First-principles data

- 4H-SiC, carbon monovacancy next to vanadium replacing silicon, 4H polytype, charge -2, spin 1/2, on the hexagonal site of C and the quasi-cubic site of Si, about Cs symmetry, nucleus: V with 3 C at 2.12 to 2.26 Å and 3 Si at 2.49 to 2.59 Å, part of the defect and with the most spin: PBEsol on HSE06 geometries (remark: transition-metal guests' couplings missed their lab check; the orbital term is left out, and may be large) isotropic hyperfine constant a_iso of vanadium-51 -73.5 MHz, ⁵¹V anisotropic hyperfine coupling constant b (A∥ = A_iso + 2b) -67.3 MHz